[DFT (LDA)] CoI2, sheet, two layers, turned 180°, I over I: density of states within about 0.2 eV of the Fermi level = 0.856 states/eV per atom, spin polarisation near the Fermi level = 89.51 %, largest spin moment on one atom = 0.847 μB
[DFT (r2SCAN)] GaSb, sheet: density of states within about 0.2 eV of the Fermi level = 0.385 states/eV per atom